Simulation summary

We ran r²SCAN on V6GeAs (Pm-3) and found that its near-Fermi-level density of states (DOS, window half-width ≈ 0.2 eV) is 1.048 states/eV per atom.
When Mn8CN (Fm-3m) is calculated with TPSS, the near-Fermi-level density of states (DOS, window half-width ≈ 0.2 eV) is 0.866 states/eV per atom, the spin polarization near the Fermi level is -13.44 % and the maximum local spin moment is 3.738 Bohr magnetons.
When Tl3H2F (Immm) (at 1.5 GPa) is calculated with r²SCAN, the near-Fermi-level density of states (DOS, window half-width ≈ 0.2 eV) is 0.094 states/eV per atom.
When Ir5V3 (Amm2) is calculated with MS-B86bl, the near-Fermi-level density of states (DOS, window half-width ≈ 0.2 eV) is 0.744 states/eV per atom.
When ZrV5 (Cmmm) is calculated with r²SCAN, the near-Fermi-level density of states (DOS, window half-width ≈ 0.2 eV) is 1.700 states/eV per atom, the free-carrier plasma energy averaged over all directions is 5.079 eV and the product of resistivity and electron mean free path, averaged over directions is 5.782 10⁻¹⁶ Ω m².
When HfPdAgZn (F-43m) is calculated with GGA-PBEsol, the near-Fermi-level density of states (DOS, window half-width ≈ 0.2 eV) is 0.608 states/eV per atom, the ⟨vF⟩ is 4.728 10⁵ m/s, the G_VRH is 23.55 GPa, the VRH-averaged elastic modulus E is 67.12 GPa, the C11 is 159.6 GPa and the C12 is 143.3 GPa.
We ran r²SCAN-L on η-Sn4Au (Ccce) (+1.6% biaxial strain in the (010) plane) and found that its near-Fermi-level density of states (DOS, window half-width ≈ 0.2 eV) is 0.454 states/eV per atom.
We ran MS2 on NbWC2 (R3m) and found that its near-Fermi-level density of states (DOS, window half-width ≈ 0.2 eV) is 0.361 states/eV per atom and its ⟨vF⟩ is 4.970 10⁵ m/s.
When CaMg3 (I4/mmm) (on the lattice of Mg3Y) is calculated with r²SCAN+SOC, the near-Fermi-level density of states (DOS, window half-width ≈ 0.2 eV) is 0.575 states/eV per atom.
When AlNaSi (P-6m2) is calculated with GGA-PBEsol, the near-Fermi-level density of states (DOS, window half-width ≈ 0.2 eV) is 0.247 states/eV per atom and the ⟨vF⟩ is 5.339 10⁵ m/s.
We ran GGA-PBEsol on CoAuIn4 (P4/mmm) and found that its near-Fermi-level density of states (DOS, window half-width ≈ 0.2 eV) is 0.587 states/eV per atom, its G_VRH is 32.23 GPa, its VRH-averaged elastic modulus E is 86.22 GPa, its C11 is 127.4 GPa, its C12 is 69.60 GPa and its C13 is 69.00 GPa.
When VCrB2 (Amm2) (at 2.5 GPa) is calculated with r²SCAN+rVV10, the near-Fermi-level density of states (DOS, window half-width ≈ 0.2 eV) is 0.512 states/eV per atom and the ⟨vF⟩ is 3.719 10⁵ m/s.
When WLuBa2O6 (C2/m) is calculated with HISS (remark: doubtful: the cells may be in different spin or electronic states, so their differences needn't come from the stated change), the near-Fermi-level density of states (DOS, window half-width ≈ 0.2 eV) is 0.260 states/eV per atom.
We ran GGA-PBEsol on FeV2 (P-3m1) and found that its near-Fermi-level density of states (DOS, window half-width ≈ 0.2 eV) is 0.594 states/eV per atom, its G_VRH is 104.3 GPa, its VRH-averaged elastic modulus E is 273.7 GPa, its C11 is 373.1 GPa, its C12 is 164.5 GPa and its C13 is 190.3 GPa.
When Au2Pd2Mo (P-3m1) is calculated with r²SCAN, the near-Fermi-level density of states (DOS, window half-width ≈ 0.2 eV) is 0.749 states/eV per atom.
When NiPdTe4 (P2/m) is calculated with HSE06+D3(BJ), the near-Fermi-level density of states (DOS, window half-width ≈ 0.2 eV) is 0.355 states/eV per atom, the G_VRH is 39.50 GPa, the VRH-averaged elastic modulus E is 101.4 GPa, the ν (Hill average) is 0.284, the longitudinal wave speed cL in a polycrystal is 3.916 km s⁻¹ and the polycrystalline shear wave velocity is 2.151 km s⁻¹.